DFT results

formula & case & theory & remark & result \\
\hline
bare TiN(100) & reaction [CH3O]* + Hf(NMe2)4 → NMe2* + [CH3O]Hf(NMe2)3 (Hf(NMe2)4 = tetrakis(dimethylamido)hafnium) at a full inhibitor layer of trimethoxy(propyl)silane (bound by Si(nPr)(OMe)3 → SiC5H13O2* + CH3O*; 1.7 per nm²), 1.78 nm² cell & r²SCAN+rVV10 & an unconfirmed saddle & Bader charge of the reacting Ti atom at the transition state 1.96 e; Bader charge of the reacting O atom at the transition state -1.22 e; Bader charge of the reacting Hf atom at the transition state 2.47 e; Bader charge of the reacting N atom at the transition state -1.18 e \\
clean C54-TiSi$_{2}$(001) & reaction Ru(cymene)(chd) → Ru(cymene)* + chd* (with further changes of bonds; Ru(cymene)(chd) = (1,3-cyclohexadiene)(p-cymene)ruthenium), 1.57 nm² surface unit cell & r²SCAN+rVV10 & the slab has a lower form & Bader charge of the reacting Ti atom at the transition state 1.30 e; Bader charge of the reacting Si atom at the transition state 0.01 e; Bader charge of the reacting Ru atom at the transition state -0.84 e \\
bare rutile TiO2(110) & etch step F2(g) → F (on 1 O) + F (on 1 Ti) (F2 breaking its F-F bond), 1.15 nm² cell & r²SCAN+rVV10 & sensitive to the slab's thickness & Bader charge of the reacting Ti atom at the transition state 2.34 e; Bader charge of the reacting O atom at the transition state -1.01 e \\